Computed values

Calculations on near-interfacial V_O defect with one N atom added, a-HfO2 on a-SiO2 (z = 5.5 Å into amorphous HfO2, with z = 0 at interface 1) with HSE (remark: one site in one model; shallow levels aren't counted; the passivant doesn't stay bonded at the defect; the defect moves or rebonds away from this site; includes a wider rearrangement of the stack; a more oxidized form may be more stable) yield a most stable defect charge state with the Fermi energy at the amorphous HfO2 valence-band edge of 5 e and a stable defect charge for the Fermi level at the bottom of the conduction band of amorphous HfO2 of -1 e.